r²SCAN+rVV10 run on Si(110) slab with H atoms on the remaining surface sites, band of the Si-Si stretch of SiH3 bonded to Si (mixed with the motion of the slab's own bonds; Si-Si stretch of SiH2 bonded to two Si; one mode per cell) at the reacting site before the step Si2H5* → SiH* + SiH4(g) (at two bonded surface atoms (Si-Si2H5 and Si-H)), in-plane cell area of 1.3 nm² (remark: not checked against measurements; this method's intensities are noisy on Si and Ge, and weak ones by twofold or more; less sure, as it couples to atoms that were held) finished: infrared intensity (per cell, field normal to the surface) = 0.3 km/mol
DFT (PBEsol) run on α-cristobalite SiO2(101) with 4.9 single silanols per nm², band of the rock of CH3 bonded to C (mixed with the C-C stretch of CH3 bonded to C; the 3rd highest in wavenumber of 4 such; 6 modes per cell) at the reacting site after the step O-H* + Mo(NtBu)2(NMe2)2 → O-Mo(NtBu)2(NMe2)* + HNMe2, 1.6 nm² cell (remark: not checked against measurements; the product may have lower forms) finished: infrared intensity (per cell, field normal to the surface) = 32 km/mol